Formula	System	Functional	Remark	W_cl inside NiSi (interfacial NiSi layer stays attached) [J m⁻²]
coincidence interface of Pnma NiSi(010) with two sheets of graphene	lattice-matched at 4:21 surface cells with a 12.6° twist, mismatch strain of 2.4% and 1% taken up by graphene	RPBE+D4	not checked against measurements; an idealized interface; a lower structure may exist	3.90